According to SCAN, orthorhombic Ti2MoHfO8 [Cmm2, No. 35] (remark: doubtful: the average over energy may be far from the value at the Fermi level itself, and can even change the other way) has a DOS near EF (about ±0.4 eV) of 0.222 states/eV per atom and a spin polarisation of the electronic states near the Fermi level of 95.14 %.

According to DFT (PBEsol), HfNbVMoO8 [Pmmm] has a DOS near EF (about ±0.4 eV) of 0.528 states/eV per atom, a spin polarisation of the electronic states near the Fermi level of 73.76 % and a maximum spin magnetic moment on a single atom of 1.233 Bohr magnetons.

At the optB86b-vdW level, hexagonal InB2As3 [P-6m2, No. 187] shows a DOS near EF (about ±0.4 eV) of 0.298 states/eV per atom.

According to AM05, monoclinic CuCo7Ta4 [C2/m, No. 12] ((100) in-plane biaxial strain of -0.5%) has a DOS near EF (about ±0.4 eV) of 1.334 states/eV per atom, a strain energy of 1.030 meV per atom and an avg. in-plane stress (+ = tension) of -2.831 GPa.

At the DFT (PBEsol) level, rhombohedral MnSe [R-3m, No. 166] (in the MnS lattice) shows a DOS near EF (about ±0.4 eV) of 0.389 states/eV per atom and a maximum spin magnetic moment on a single atom of 3.791 Bohr magnetons.

According to DFT (LDA), monoclinic Ga2NAs [Cm, No. 8] ((001) in-plane biaxial strain of +1%) has a DOS near EF (about ±0.4 eV) of 0.069 states/eV per atom.

At the DFT (PBEsol) level, rhombohedral As2AlN3 [R3, No. 146] shows a DOS near EF (about ±0.4 eV) of 0.286 states/eV per atom.

According to DFT (PBEsol), NbTi3O8 [Pmm2] (+6.75% shear strain between [010] and [100]) (remark: doubtful) has a DOS near EF (about ±0.4 eV) of 0.319 states/eV per atom.